{"compound": "Sc5Co2Ir", "space_group": "I4/mcm", "method": "r2SCAN", "mean Sc Bader volume [Å³]": 12.3, "mean Co Bader volume [Å³]": 23.3, "mean Ir Bader volume [Å³]": 39.1}
{"compound": "Zr2CrAl3", "space_group": "P63/mmc", "method": "r2SCAN", "mean Zr Bader volume [Å³]": 17.3, "mean Cr Bader volume [Å³]": 18.4, "mean Al Bader volume [Å³]": 17.8}